When tetrakis(dimethylamido)hafnium adsorbed on a full inhibitor layer of hexafluoroacetylacetone (enol) (bound by Hhfac + NH2* → C5HO2F6* + NH3; 1.7 per nm²) on non-crystalline Si3N4 with 4.3 surface NH2 and 4.3 surface NH per square nanometer (1.16 nm² cell) is calculated with r²SCAN+rVV10 (remark: not checked against measurements; one patch of a glass that a learned potential made; the slab has a lower form), the molecular adsorption energy (negative if bound) is -0.76 eV.
When HfCl4 adsorbed on a full inhibitor layer of dichlorodimethylsilane (bound by SiMe2Cl2 + H* → SiC2H6Cl* + HCl; 2.8 per nm²), less one molecule per cell, on amorphous SiO2 surface bearing 4.1 OH groups per nm² (1.45 nm² cell) is calculated with rev-vdW-DF2//r²SCAN+rVV10 (remark: not checked against measurements; one patch of a glass that a learned potential made; the slab has a lower form), the molecular adsorption energy (negative if bound) is -0.68 eV.
We ran r²SCAN+rVV10 on tricarbonyl(trimethylenemethane)ruthenium adsorbed on a full inhibitor layer of 3-hexyne (bound by hexyne → C6H9* + ½ H2; 3.4 per nm²) on pristine W(110) (1.48 nm² cell) (remark: not checked against measurements) and found that its molecular adsorption energy (negative if bound) is -0.50 eV.
When tetrakis(dimethylamido)hafnium adsorbed on a full inhibitor layer of acetic acid (bound by AcOH → C2H3O2* + ½ H2; 7.6 per nm²), less one molecule per cell, on pristine Ru(0001) (1.57 nm² cell) is calculated with optB88-vdW//r²SCAN+rVV10 (remark: not checked against measurements), the molecular adsorption energy (negative if bound) is -0.79 eV.
When tricarbonyl(trimethylenemethane)ruthenium adsorbed on a full inhibitor layer of acetic acid (bound by AcOH + OH* → C2H3O2* + H2O; 5.4 per nm²), less one molecule per cell, on amorphous Al2O3 surface bearing 7.2 OH groups per nm² (1.11 nm² cell) is calculated with HSE06-D3(BJ)//r²SCAN+rVV10 (remark: not checked against measurements; one patch of a glass that a learned potential made; the reference layer relaxed to a lower form; the slab has a lower form), the molecular adsorption energy (negative if bound) is -0.61 eV.
When FC6H4NH2 adsorbed on bare Cu(111) (0.88 nm² cell) is calculated with optB88-vdW//r²SCAN+rVV10 (remark: not checked against measurements), the molecular adsorption energy (negative if bound) is -0.99 eV.